{"compound": "TiRhAl₂", "space_group": "Pmc2₁, no. 26", "method": "PET-OMat-S (machine-learned potential)", "remark": "without LO-TO splitting", "highest-frequency Γ mode without LO–TO splitting [cm⁻¹]": 375}
{"compound": "Cd₂ZnTe₃", "space_group": "Imm2, no. 44", "system": "-2% biaxial strain in the (010) plane", "method": "DFT (PBEsol)", "volume [A^3/atom]": 31.3}